Computed values

Ru$_2$Co$_3$Ni$_2$ (Cm, #8), (010) facet, 8.9 Å thick / PBEsol (remark: doubtful) / mean NN distance: 2.435 Å / film thickness measured between the outermost atomic centers: 7.048 Å / shortest interatomic distance: 2.396 Å
Sr$_4$SbBr$_5$ (C2/m, #12), (010) facet, 4.6 Å thick / r²SCAN / mean NN distance: 2.999 Å / film thickness measured between the outermost atomic centers: 2.945 Å / shortest interatomic distance: 2.896 Å
Ge$_3$AsP$_2$ (C2/m, #12), two-dimensional crystal, 2-layer / r2SCAN+D3(BJ) / mean NN distance: 2.353 Å / thickness t measured between outermost atomic centres: 11.57 Å / average layer spacing d$_{avg}$: 6.758 Å
CdZn2STe2 (Imm2), (100) surface, 12.6 Å film / HSE06 / mean NN distance: 2.515 Å / film thickness measured between the outermost atomic centers: 11.37 Å / shortest interatomic distance: 2.293 Å
Mo$_2$Al (P$\bar{3}$m1, #164), (10$\bar{1}$1) facet, 11.0 Å thick / r²SCAN / mean NN distance: 2.588 Å / film thickness measured between the outermost atomic centers: 9.895 Å / shortest interatomic distance: 2.411 Å
La$_6$PAs$_5$ (C2/m, #12), (010) facet, 12.9 Å thick / r²SCAN / mean NN distance: 2.972 Å / film thickness measured between the outermost atomic centers: 10.77 Å / shortest interatomic distance: 2.886 Å
Ti$_5$MoCu$_2$ (I4/mmm, #139), (100) facet, 4.4 Å thick / r²SCAN / mean NN distance: 2.517 Å / film thickness measured between the outermost atomic centers: 2.345 Å / shortest interatomic distance: 2.470 Å
Hf$_2$ZrC$_2$N (P$\bar{3}$m1, #164), (11$\bar{2}$0) facet, 6.5 Å thick / r²SCAN / mean NN distance: 2.135 Å / film thickness measured between the outermost atomic centers: 4.800 Å / shortest interatomic distance: 2.105 Å